(11-20) LaCaPTe surface in R3m, rhombohedral, 6.5 Å film | DFT-LDA | EA 3.42 eV
(110) Au<sub>2</sub>SrGe<sub>2</sub> surface in P4/nmm, tetragonal, 6.7 Å film | HSE | density of electronic states g(E) within roughly 0.2 eV on either side of the Fermi level 0.466 states/eV per atom
Co<sub>2</sub>MnGe in P4/mmm, tetragonal, Si<sub>Ge</sub> center, 25% Si | GGA-PBEsol | cell parameter a 3.888 angstrom | c 2.974 angstrom | ⟨d<sub>NN</sub>⟩ (dopant site, 14-fold coordination) 2.591 angstrom | relative variation of the volume per atom -1.253 %
Zn<sub>3</sub>Cd<sub>3</sub>S<sub>4</sub>Se<sub>2</sub> in P-4m2, tetragonal, neutral V<sub>Se</sub> center, 24-atom cell, from the pure elements | PET-OMat-S (machine-learned potential) | E<sub>form</sub> 2.66 eV
NiAs-type nickel polonide | GGA-PBEsol | density of electronic states g(E) within roughly 0.4 eV on either side of the Fermi level 0.629 states/eV per atom
Rb2PoCl6 in I4/m, Te substituting for Po, 1 in 4 | MVS | calculated max. energy gap near E<sub>F</sub> 3.421 eV | calculated electronic gap between occupied and empty levels 3.421 eV
La7Bi3N2 in I4/mmm | r²SCAN | cell parameter a 5.066 angstrom | c 27.07 angstrom
L12 Pd<sub>3</sub>Mn | r²SCAN | magnetic moment 1.26 μB/atom
ordered WS<sub>0.25</sub>Te<sub>1.75</sub> in Pm, monoclinic, neutral V<sub>W</sub> center (site 3 of 4), 24-atom cell, from the pure elements | HSE (remark: doubtful: it includes the strain energy of another functional's geometry) | E<sub>form</sub> 3.09 eV
Sn<sub>2</sub>Al<sub>3</sub>PdMg<sub>3</sub> in P-62m, hexagonal | GGA-PBEsol | incompressibility 67 GPa
(001) ordered Ge<sub>0.75</sub>Si<sub>0.25</sub> surface in P2<sub>1</sub>/m, monoclinic, 13.0 Å film, hydrogen-capped | r²SCAN | calculated minimum direct band gap 0.780 eV
Pt<sub>4</sub>SSe<sub>6</sub>Te in Cm, monoclinic | DFT-LDA (remark: doubtful) | density of electronic states g(E) within roughly 0.4 eV on either side of the Fermi level 0.262 states/eV per atom
(0001) Mo<sub>3</sub>V<sub>4</sub> surface in R-3m, rhombohedral, 6.2 Å film | DFT-LDA | work function 3.50 eV
(11-20) V<sub>2</sub>CGe MAX phase surface, 7.4 Å film | r²SCAN+D3(BJ)-ATM | density of electronic states g(E) within roughly 0.2 eV on either side of the Fermi level 0.717 states/eV per atom
(101) Al<sub>5</sub>Co<sub>4</sub>Ir surface in P4/mmm, tetragonal, 11.2 Å film | r²SCAN | average nearest-neighbour interatomic distance 2.447 angstrom | distance between the top and bottom atomic planes of the slab 10.69 angstrom | separation of the closest pair of atoms 2.377 angstrom
ordered AlAs<sub>0.5</sub>Sb<sub>0.5</sub> in P3m1, trigonal | GGA-PBEsol | formation enthalpy -0.24 eV/atom
AlZnMg<sub>6</sub> in C2/m, monoclinic, neutral V<sub>Mg</sub> center (next to 2 Al, 8 Mg and 2 Zn), 32-atom cell, from the pure elements | mBEEF (remark: doubtful: it includes the strain energy of another functional's geometry) | E<sub>form</sub> 0.80 eV
monoclinic aluminum niobate in C2/m, monoclinic, Hf<sub>Nb</sub> center, 1 in 6 | PET-OMat-S (machine-learned potential) | substitution energy -0.91 eV
(110) ordered Zr<sub>0.5</sub>Ti<sub>0.5</sub>Pd surface in P4/mmm, tetragonal, 10.8 Å film | HSE | density of electronic states g(E) within roughly 0.2 eV on either side of the Fermi level 0.728 states/eV per atom
AuIrHf<sub>4</sub> in P4/mmm, tetragonal | rMS-RPBEl | density of electronic states g(E) within roughly 0.4 eV on either side of the Fermi level 0.569 states/eV per atom
SnS<sub>2</sub> (tin disulfide) in R-3m, rhombohedral, Ta<sub>Sn</sub> center (site 2 of 2), 1 in 12 | rVV10 | substitution energy -1.63 eV
Cu<sub>3</sub>MgBa<sub>2</sub>As<sub>4</sub> in P-4m2, tetragonal, neutral V<sub>Cu</sub> center (5-fold site), 30-atom cell, from the pure elements | SevenNet-l3i5 (machine-learned potential) | E<sub>form</sub> 0.38 eV
Pd<sub>7</sub>ZrAs<sub>2</sub> in Fmmm, orthorhombic | MVS | density of electronic states g(E) within roughly 0.4 eV on either side of the Fermi level 0.412 states/eV per atom
Nb<sub>6</sub>Al<sub>2</sub>MgC<sub>3</sub> in Cm, monoclinic | PET-OMAD-S (machine-learned potential) | mean atomic volume 14.7 Å^3/atom